Calculated properties

The reaction Ge-S + H2O → Ge-OH + H-S of one molecule with one Ge-S bond in GeS2 with an amorphous structure (at one 2.26 Å bond picked as typical, with the attacked Ge bonded to 4 S, and the leaving S to 2 Ge at an angle of 82° to the bond, with the molecule beside it, before it reacts) was studied in r2SCAN+rVV10 (remark: a learned potential made the glass), where its Ge–S distance (attacked atom to leaving atom) equals 2.26 Å, its d(Ge–O) between the attacked atom and the O from the molecule equals 3.06 Å, its O–H distance (O from the molecule, H the transferred atom) equals 0.97 Å and its leaving S–transferred H separation equals 4.07 Å.